Within r²SCAN+rVV10, Sn2GeCl6 (space group P21/c) is found to have an average volume per atom of 26.1 Å^3/atom.
Y2(SO4)3 (space group C222) was studied in r²SCAN, where its ε_s equals 7.0.
Li2Pb2Te3 (space group P-3m1, #164) was studied in r²SCAN, where its magnetic moment per atom equals 0.00 Bohr magnetons per atom.
zinc monoxide was studied in HSE06, where its N_v*K* (electrons, HSE06) equals 1.0, its HSE06 electron DOS mass equals 0.25 m_e, its HSE06 conduction-band effective mass in the light-mass direction equals 0.25 m_e, its HSE06 electron effective mass along the heaviest direction equals 0.26 m_e, its assured electron complexity factor (HSE06) equals 1.0 and its assured DOS mass m_d* for electrons from HSE06 equals 0.25 m_e.
ThAuSb (space group P4/nmm) was studied in r²SCAN, where its average volume per atom equals 27.5 Å^3/atom.
BaPt2Sr (space group P-6m2, #187) was studied in r²SCAN, where its ΔE vs. competing phases equals 16 meV per atom and its total DOS at the Fermi energy equals 0.23 per eV per atom.
MgCdSn2P4 (space group I-4) was studied in r²SCAN, where its average volume per atom equals 25.2 Å^3/atom.
NbBO4 (space group I41/amd) was studied in an independent-particle absorption spectrum (r²SCAN, shifted to HSE06's gap), where its independent-particle electronic dielectric constant equals 4.99, its Δn(ω→0) in the IPA equals 0.075, its independent-particle refractive index in the long-wavelength limit equals 2.23, its optical birefringence at λ = 589 nm (provided ħω is below the direct bandgap) equals 0.068, its n at 589 nm (for ħω < direct E_g) equals 2.30 and its spread in the absorption edge across light polarizations equals 0.20 eV.